Simulation summary

wurtzite ZnO, (Cu_Zn–Liᵢ) defect complex, charge +1, spin 1/2, about C1 symmetry, nucleus: Zn with 4 O at 1.90 to 2.03 Å and 1 Li at 2.42 Å, 3.49 Å from the atom with the most spin by r²SCAN on HSE06 geometries (remark: the isotropic part lacks core polarization) -> isotropic hyperfine coupling constant of ⁶⁷Zn -3.18 MHz, axial hyperfine parameter b(⁶⁷Zn) (where A∥ = a + 2b) -0.28 MHz